Computed values

CaBe2Ge2-type LaIr2Si2, uniaxial strain ε = +1% along [001] by PBEsol => energy relative to the unstrained cell 0.866 meV/atom, uniaxial stress, positive in tension 1.791 GPa
niobium nitride (NbN) (Fm-3m, cubic) by r2SCAN+rVV10 => density of states within about 0.2 eV of the Fermi level 0.497 states/eV per atom, mean Fermi velocity 8.318 10⁵ m/s
In2GaAlN4 (P3m1), +1% biaxial strain in the (11-20) plane by PBE => strain normal to the (11-20) plane -0.703 %
lead selenide (PbSe) (Fm-3m, cubic), in the unit cell of PbS by LDA => longitudinal speed of sound in a polycrystal 3.834 km/s, transverse speed of sound in a polycrystal 2.010 km/s, elastic Debye temperature 229.4 K; vs experiment: unstrained PbSe (Fm-3m): transverse speed of sound 1750 m/s (300 K, ultrasonic pulse-echo); unstrained PbSe (NaCl type, Fm-3m): longitudinal speed of sound 3220 m/s; unstrained PbSe (cubic, Fm-3m): Debye temperature 138 K (single crystal)
TiMoTe4 (P21/m), -3% biaxial strain in the (001) plane by PBE+D3(BJ) => lattice constant a 6.161 Å, lattice constant b 3.425 Å, lattice constant c 13.96 Å, density 7.446 g/cm³, mean distance to the nearest neighbour 2.717 Å, shortest distance from Te to its first shell of neighbours 2.680 Å
Pb2ZrNbO6 (P4/mmm, tetragonal), [110]–[001] shear strain: +3.6% by PBEsol (remark: doubtful: the cells may differ in a second way, such as a distortion that only some of them made, so their differences needn't come from the stated change) => density of states within about 0.2 eV of the Fermi level 0.316 states/eV per atom, energy relative to the unstrained cell -0.490 meV/atom, shear stress 0.911 GPa
zinc sulfate (ZnSO4) (F-43m, cubic), at 4.5 GPa by PBEsol (remark: without LO-TO splitting) => highest zone-center phonon 1193 cm⁻¹
ZrOSe (P-4m2), on the lattice of ZrOS by PBEsol (remark: doubtful) => hole mass (harmonic mean over directions) 0.506 m_e
SnHf5N8 (R-3m) by MACE-MPA-0 (machine-learned potential) => lowest optical phonon at the zone centre (negative if imaginary) 26.95 cm⁻¹
stannite silver zinc tin sulfide, +0.75% biaxial strain parallel to (110) by optB88-vdW => energy relative to the unstrained cell 0.782 meV/atom, mean in-plane stress, positive in tension 0.711 GPa
Al4TeSe2S (P3m1, trigonal), uniaxial strain ε = +0.8% along [1-100] by SevenNet-l3i5+D3(BJ) (machine-learned potential) => volume 26.0 Å³ per atom
thallium chloride (TlCl) (Fm-3m, cubic), +2.25% strain along [001], no Poisson relaxation by PBE => mean distance to the nearest neighbour 3.261 Å, shortest distance from Tl to its first shell of neighbours 3.261 Å, longest distance from Tl to its first shell of neighbours 3.334 Å